Within r²SCAN on HSE06 geometries, a nearest-neighbor Hf_Zr–Ga_Zr pair in m-ZrO₂ (charge 0, spin 1/2, about C1 symmetry, nucleus: Zr with 7 O at 2.03 to 2.28 Å, 2.28 Å from the atom with the most spin) (remark: a lower, rearranged state exists; the isotropic part is numerically unsure by about 3 MHz; the isotropic part lacks core polarization; in a test radical the isotropic part was over 25% off the all-electron value) is found to have an isotropic component of the ⁹¹Zr hyperfine tensor of 9.27 MHz.